Simulation summary

compound & space group & system & method & remark & E$_{surf}$ [J/m2] & experimental value \\
\hline
WC-type TaC(11$\bar{2}$0) slab & - & d$_{slab}$ = 10.6 Å & r2SCAN+SOC & doubtful: it includes the strain energy of another functional's geometry & 2.70 & TaC (phase not stated): mean surface energy 1.29 J/m² (1373 K) \\
antifluorite Li$_{2}$Se(111) slab & Fm$\bar{3}$m, cubic & d$_{slab}$ = 17.4 Å & PBE & - & 0.29 & - \\
TaSTe & I-4m2 & (001) surface, 15.7 Å film & PBEsol & - & 0.42 & - \\
beta-NaFeO2-type GaLiS$_{2}$(010) slab & - & d$_{slab}$ = 11.8 Å & PET-OMAD-S (machine-learned potential) & - & 0.50 & - \\
ScAlN2 & Cm & (010) surface, 10.1 Å film & PBEsol & doubtful: it includes the strain energy of another functional's geometry & 1.87 & - \\
Ni$_{2}$Fe(110) slab & Pmmm, orthorhombic & d$_{slab}$ = 8.1 Å & LDA & doubtful: it includes the strain energy of another functional's geometry & 2.94 & - \\
monoclinic Li$_{2}$CO$_{3}$(001) slab & - & d$_{slab}$ = 8.4 Å & r²SCAN & doubtful: it includes the strain energy of another functional's geometry & 0.26 & - \\
AlN(10$\bar{1}$0) slab & - & d$_{slab}$ = 8.1 Å & PBE+D4 & doubtful: it includes the strain energy of another functional's geometry & 2.51 & - \\
TiN(001) slab & - & d$_{slab}$ = 4.2 Å & PBE & doubtful: it includes the strain energy of another functional's geometry & 1.25 & - \\
FeMnV$_{2}$(110) slab & P4/mmm, tetragonal & d$_{slab}$ = 6.0 Å & MACE-MPA-0 (machine-learned potential) & - & 2.56 & - \\
Co3Ga & P63/mmc & (0001) surface, 8.1 Å film & r²SCAN & doubtful: it includes the strain energy of another functional's geometry & 1.50 & - \\
CaH$_{2}$(110) slab & Fm$\bar{3}$m, cubic & d$_{slab}$ = 11.4 Å & r²SCAN & doubtful: it includes the strain energy of another functional's geometry & 0.65 & - \\
α-quartz GeO$_{2}$(0001) slab & P3$_{2}$21, trigonal & d$_{slab}$ = 11.4 Å & PBE & - & 0.49 & - \\
PbCdPd$_{4}$La$_{2}$(10$\bar{1}$0) slab & P$\bar{3}$m1, trigonal & d$_{slab}$ = 8.1 Å & PET-MAD-S 1.6 (machine-learned potential) & - & 1.30 & - \\
corundum-type In$_{2}$O$_{3}$(10$\bar{1}$1) slab & - & d$_{slab}$ = 9.2 Å & PBE & - & 1.32 & - \\
Ga$_{3}$Nb(100) slab & I4/mmm, tetragonal & d$_{slab}$ = 7.7 Å & PET-OMAD-S (machine-learned potential) & - & 1.57 & - \\